Calculated properties

* amorphous InGaZnO4 of low density (5.53 g/cm³), O atom (bonded to 2 In and 1 Ga; 3.83 Å from the defect) at an O vacancy (charge 0; the missing O was bonded to 4 In; nearest metals In at 2.0 Å, In at 2.1 Å, In at 2.5 Å, In at 2.5 Å and Ga at 3.5 Å): DFT-r2SCAN (remark: such values missed their lab check; a learned potential made the glass) C_Q (e²qQ/h) of ¹⁷O 6.97 MHz, quadrupolar asymmetry 0.14
* amorphous 1:1:4 indium-gallium-zinc oxide, O atom (neighbours Zn at 1.90 Å (which has 4 O), Zn at 1.97 Å (4 O), Zn at 1.98 Å (3 O), Zn at 1.99 Å (5 O); 3.06 Å from the defect) at an O vacancy holding one H (charge +1; as H on metal; the missing O was bonded to 4 Zn; nearest metals Zn at 2.0 Å, Zn at 2.0 Å, Zn at 2.0 Å, Zn at 3.0 Å and Zn at 3.4 Å): DFT-r2SCAN (remark: such values missed their lab check; a learned potential made the glass) C_Q (e²qQ/h) of ¹⁷O -1.51 MHz, quadrupolar asymmetry 0.73